low-density amorphous InGaZnO₄ (5.53 g/cm³), Ga atom (neighbours O at 1.82, 1.85 and 1.87 Å; H at 1.60 Å; nearest metal Zn at 2.88 Å; 1.6 Å from the defect) at an O vacancy holding two H (charge +2; as one H on metal and a hydroxyl; the missing O was bonded to 1 In and 2 Ga; nearest metals Ga at 1.7 Å, In at 2.2 Å, Ga at 2.5 Å, Zn at 3.0 Å and Ga at 3.5 Å) | r2SCAN (remark: not checked against measurements; a learned potential made the glass; without the cell's charged background, about 0.2 eV higher per unit of positive charge; with the core hole its sign may differ) | initial-state Ga 1s binding-energy shift (relative to its element's mean in the defect-free film) 0.26 eV | initial-state Ga 1s binding-energy shift (relative to the same atom without the defect) 0.40 eV